First-principles data

With r2SCAN, we obtain for the europium rhodium boride EuRh3B2 (space group P6/mmm, hexagonal) a density of states at the Fermi level of 0.42 per eV per atom.

With r2SCAN, we obtain for the Ca-Zn-Al compound Ca6ZnAl (space group I4/mmm, tetragonal) a density of states at the Fermi level of 0.70 per eV per atom.

Calculations on the Ag-Au compound Ag2Au5 (space group C2/c, monoclinic) with r2SCAN yield a density of states at the Fermi level of 0.27 per eV per atom.

Calculations on the Ba-Rh-Au-Ga compound Ba2RhAuGa (space group P4/nmm, tetragonal) with r2SCAN yield a density of states at the Fermi level of 0.45 per eV per atom.

Calculations on the Mg-Zn-Ga compound MgZn6Ga6 (space group Immm, orthorhombic) with r2SCAN yield a density of states at the Fermi level of 0.28 per eV per atom.

Calculations on the Mg-Al compound MgAl5 (space group P1, triclinic) with r2SCAN yield a density of states at the Fermi level of 0.38 per eV per atom.

Calculations on the Ti-Cu compound TiCu3 (space group Pmmn, orthorhombic) with r2SCAN yield a density of states at the Fermi level of 0.64 per eV per atom.

Calculations on the calcium iridium gold carbide Ca2IrAuC (space group P4/mmm, tetragonal) with r2SCAN yield a density of states at the Fermi level of 0.29 per eV per atom.

With r2SCAN, we obtain for the Sc-Ti-Cu compound ScTiCu (space group P4/nmm, tetragonal) a density of states at the Fermi level of 1.16 per eV per atom.

With r2SCAN, we obtain for Ta2Nb5Ga (space group I4/mmm) a density of states at the Fermi level of 1.18 per eV per atom.

With r2SCAN, we obtain for LaPtCuGa2 (space group P4/nmm) a density of states at the Fermi level of 0.63 per eV per atom.

With r2SCAN, we obtain for the La-Au-Ga compound La3Au4Ga4 (space group Immm, orthorhombic) a density of states at the Fermi level of 0.63 per eV per atom.